Calculated properties

| crystal | space group | case | method | result |
|---|---|---|---|---|
| Sn<sub>2</sub>CGe | P-4m2 | pressurized to 4 GPa | DFT-PBEsol | lowest zone-center optical phonon frequency (negative if imaginary) 61.89 cm-1 |
| B2 AlRh | Pm-3m | - | BLYP | D(E) averaged from about 0.2 eV below to about 0.2 eV above E<sub>F</sub> 0.341 states/eV per atom; mean Fermi velocity ⟨v<sub>F</sub>⟩ 4.871 10⁵ m/s; VRH shear modulus G 72.68 GPa; isotropic Young's modulus in the Voigt–Reuss–Hill (VRH) scheme 190.4 GPa; C<sub>11</sub> 244.5 GPa; C<sub>12</sub> 128.3 GPa |